First-principles data

[HSE06] MoPt2-type WPt2, uniaxial strain ε = -0.75% along [100]: lowest optical phonon at the zone centre (negative if imaginary) = 114.0 cm⁻¹
[r²SCAN+rVV10] Zn6SSe4Te (space group P3m1, trigonal): volume = 22.8 Å³ per atom
[WC] CsNaSn2Sb2 (space group P-3m1, trigonal): energy of formation = -0.31 eV per atom
[r2SCAN] La5TiAl2C2 (space group I4/mmm): density = 5.301 g/cm³, mean distance to the nearest neighbour = 2.639 Å, lattice constant a = 7.342 Å, lattice constant c = 9.534 Å, mean distance from Ti to its 2 nearest neighbours = 2.051 Å, mean distance from La to its 2 nearest neighbours = 2.637 Å
[PET-OMat-S (machine-learned potential)] Mg5ZnO6 (space group P-3m1, trigonal), +2.25% biaxial strain parallel to (0001): mean lattice thermal conductivity at 300 K = 8.012 W/(m K), lattice thermal conductivity across the c axis at 300 K = 9.237 W/(m K), lattice thermal conductivity along the c axis at 300 K = 5.563 W/(m K), mean lattice thermal conductivity at 300 K with a single isotope of each element = 8.220 W/(m K)
[PBEsol] MgSc2Sn (space group P4/mmm, tetragonal): energy of formation = -0.46 eV per atom
[PBEsol] TaMo2C (space group P63/mmc, hexagonal) (remark: without LO-TO splitting): top optical phonon = 676 cm⁻¹
[r2SCAN] ScIn2N3 (space group P-3m1, trigonal): lattice constant a = 3.275 Å, lattice constant c = 7.924 Å, density = 7.143 g/cm³, mean distance to the nearest neighbour = 2.295 Å, shortest distance from Sc to its first shell of neighbours = 2.265 Å, longest distance from Sc to its first shell of neighbours = 2.265 Å
[r2SCAN] lithium metagermanate (space group Cc, monoclinic) (remark: without LO-TO splitting): top optical phonon = 798 cm⁻¹
[LDA] CaMgW2O8 (space group I-4, tetragonal): volume = 11.3 Å³ per atom
[PBEsol] Sc3Se2S (space group Immm, orthorhombic), under uniaxial strain of +2% in the [001] direction, other dimensions fixed: lowest optical phonon at the zone centre (negative if imaginary) = 85.61 cm⁻¹
[PET-OMat-S (machine-learned potential)] kesterite CZTSe, +1% biaxial strain parallel to (100): lowest optical phonon at the zone centre (negative if imaginary) = 58.27 cm⁻¹
[PBEsol] Li2CaMgBr4Cl2 (space group P1): longitudinal speed of sound in a polycrystal = 3.760 km/s, transverse speed of sound in a polycrystal = 2.021 km/s, elastic Debye temperature = 232.9 K
[rVV10] SnMoS4 (space group R3m, rhombohedral): energy of formation = -0.49 eV per atom
[PBEsol+D3(BJ)] Hg2SiSe3S (space group P1): hole mass (harmonic mean over directions) = 0.693 m_e
[r²SCAN+D3(BJ)] Nb2Ru (space group P-3m1, trigonal), pressurized to 6 GPa: density of states within about 0.2 eV of the Fermi level = 0.430 states/eV per atom